Simulation summary

RbF·H2O [Pnma] was studied in HSE06, where its net magnetization equals 0.00 μB/atom.
Within r2SCAN, Ba2PdGa7 [P-4m2] is found to have a net magnetization of 0.00 μB/atom.
Within r2SCAN, CaZnSeS [P3m1] is found to have a net magnetization of 0.00 μB/atom.
Li5ScO4 [Pbca] was studied in r2SCAN, where its net magnetization equals 0.00 μB/atom.
Ca14CuHgO16 [Pmmm] was studied in r2SCAN+U, where its net magnetization equals 0.00 μB/atom.
Within r2SCAN, GeSiO4 [I-4] is found to have a net magnetization of 0.00 μB/atom.
Ac2Ga2Te [R-3m] was studied in r2SCAN+D4, where its net magnetization equals 0.00 μB/atom.
AgCuAl2Te2Se2 [C2] was studied in r2SCAN+rVV10, where its net magnetization equals 0.00 μB/atom.
Sc2BiTe [P6_3/mmc] was studied in r2SCAN+rVV10, where its net magnetization equals 0.00 μB/atom.
Sc4GeTe4 [C2/m] was studied in r2SCAN, where its net magnetization equals 0.00 μB/atom.
Within r2SCAN, BaGdPd4Si4 [P4/mmm] is found to have a net magnetization of 0.00 μB/atom.
CuMg2IrO6 [R3] was studied in r2SCAN, where its net magnetization equals 0.00 μB/atom.